Calculations on NaSmP₂S₆ (space group P2₁/c, no. 14) with PBE0 yield a formation energy of -1.06 eV/atom.